SiH4 on the (0001) face of low-quartz SiO2 bearing 9.7 geminal silanol groups per nm², non-dissociative adsorption, θ = 0.70 nm⁻² | CCSD(T)-corrected RPA+rSE//r2SCAN+rVV10 (remark: not checked against measurements) | adsorption energy (negative if bound): -0.17 eV
tBuNH2 adsorbed on Si(100)-(2×1), with one OH and one H on each dimer, and every OH on the same side of the row, coverage 0.85 per nm², intact | rev-vdW-DF2//r2SCAN+rVV10 (remark: not checked against measurements) | adsorption energy (negative if bound): -0.91 eV
trisilylamine adsorbed on amorphous Al2O3 with 7.2 F per nm², non-dissociative adsorption, θ = 0.90 nm⁻² | HSE06-D3//r2SCAN+rVV10 (remark: not checked against measurements; one small patch, and a learned potential made the glass; the surface is metastable, as it has a lower form) | adsorption energy (negative if bound): -1.39 eV